Relaxed structures from a DFT study of gaseous BMe3(SMe2); name: (dimethyl sulfide)trimethylboron

They can include metastable forms and fragments. An ion may have rearranged or come apart. Learned potentials proposed many of the starting structures.

The neutral form of BMe3(SMe2) (1 B, 5 C, 15 H and 1 S atoms, singlet), relaxed in ωB97X-D3(BJ):
22
pbc="F F F"
B -0.253 -0.447 -0.721
C 0.899 -0.603 -1.846
H 1.49 0.313 -2.021
H 1.605 -1.428 -1.647
H 0.41 -0.837 -2.809
C -1.177 0.868 -0.875
H -1.775 0.746 -1.796
H -0.617 1.81 -1.004
H -1.907 1.014 -0.06
C -1.063 -1.812 -0.409
H -1.81 -1.723 0.399
H -0.41 -2.671 -0.171
H -1.627 -2.093 -1.316
C 1.688 1.358 0.851
S 0.874 -0.228 1.003
C -0.297 0.138 2.304
H 0.954 2.143 0.627
H 2.231 1.59 1.777
H 2.401 1.277 0.02
H -0.915 -0.758 2.444
H 0.238 0.363 3.237
H -0.939 0.981 2.013

The cation of BMe3(SMe2) (1 B, 5 C, 15 H and 1 S atoms, charge +1, doublet), relaxed in ωB97X-D3(BJ):
22
pbc="F F F"
B -0.502 0.149 -0.469
C 0.044 -0.757 -1.63
H 1.027 -0.342 -1.929
H 0.205 -1.818 -1.388
H -0.601 -0.697 -2.519
C -1.109 1.587 -0.657
H -1.895 1.591 -1.426
H -0.308 2.246 -1.043
H -1.513 2.057 0.253
C -2.213 -0.931 0.059
H -2.588 -0.302 0.872
H -1.785 -1.903 0.325
H -2.732 -0.87 -0.901
C 1.529 -1.392 1.116
S 0.411 0 1.244
C 1.542 1.394 1.189
H 2.173 -1.297 0.233
H 2.129 -1.427 2.035
H 0.921 -2.304 1.05
H 0.941 2.309 1.262
H 2.202 1.321 2.063
H 2.124 1.384 0.258

The anion of BMe3(SMe2) (1 B, 5 C, 15 H and 1 S atoms, charge -1, doublet), relaxed in ωB97X-D3(BJ):
22
pbc="F F F"
B 1.017 -0.089 0.019
C 2.02 -0.636 -1.153
H 2.919 0.01 -1.224
H 1.544 -0.635 -2.152
H 2.375 -1.666 -0.96
C 0.51 1.435 -0.303
H 1.36 2.146 -0.246
H -0.251 1.804 0.412
H 0.079 1.525 -1.317
C 1.716 -0.187 1.496
H 1.063 0.176 2.313
H 2.633 0.437 1.53
H 2.014 -1.221 1.75
C -1.535 -0.814 1.349
S -0.533 -1.33 -0.059
C -2.976 0.342 -1.632
H -1.739 0.269 1.319
H -1.04 -1.042 2.306
H -2.501 -1.345 1.326
H -3.632 -0.33 -1.074
H -2.592 0.018 -2.601
H -2.449 1.134 -1.099

The neutral form of BMe2(SMe2) (1 B, 4 C, 12 H and 1 S atoms, doublet), relaxed in ωB97X-D3(BJ):
18
pbc="F F F"
B 0.069 0.938 -0.232
C 1.412 0.552 -0.991
H 1.356 0.824 -2.061
H 2.274 1.114 -0.586
H 1.682 -0.517 -0.948
C -0.518 2.412 -0.176
H 0.205 3.117 0.277
H -0.719 2.805 -1.19
H -1.456 2.496 0.397
C 0.222 -1.283 1.732
S -0.889 -0.346 0.631
C -1.191 -1.74 -0.507
H 1.116 -1.597 1.176
H 0.511 -0.607 2.548
H -0.304 -2.159 2.138
H -1.895 -1.384 -1.27
H -0.247 -2.041 -0.982
H -1.63 -2.585 0.044

The cation of BMe2(SMe2) (1 B, 4 C, 12 H and 1 S atoms, charge +1, singlet), relaxed in ωB97X-D3(BJ):
18
pbc="F F F"
B 0.052 0.935 -0.358
C 0.695 0.937 -1.766
H 0.013 0.581 -2.557
H 1.073 1.93 -2.048
H 1.556 0.241 -1.771
C 0.113 2.01 0.754
H 0.981 1.765 1.4
H 0.312 3.009 0.339
H -0.766 2.062 1.414
C -0.669 -0.964 1.798
S -0.977 -0.611 0.066
C -0.221 -1.994 -0.79
H 0.406 -1.08 1.988
H -1.081 -0.132 2.383
H -1.212 -1.885 2.047
H -0.337 -1.817 -1.867
H 0.839 -2.088 -0.521
H -0.778 -2.898 -0.51

The anion of BMe2(SMe2) (1 B, 4 C, 12 H and 1 S atoms, charge -1, singlet), relaxed in ωB97X-D3(BJ):
18
pbc="F F F"
B 0.779 -0.386 1.132
C 1.7 -1.444 1.874
H 1.268 -1.701 2.857
H 1.703 -2.381 1.288
H 2.745 -1.128 2.021
C -0.742 -0.636 0.861
H -0.943 -0.527 -0.232
H -1.095 -1.621 1.21
H -1.361 0.144 1.339
C -1.335 0.061 -2.571
S 1.578 1.125 0.604
C 0.287 2.035 -0.277
H -1.094 0.617 -3.508
H -1.166 -1.018 -2.801
H -2.435 0.177 -2.414
H -0.45 2.435 0.437
H -0.215 1.372 -1.029
H 0.775 2.875 -0.793
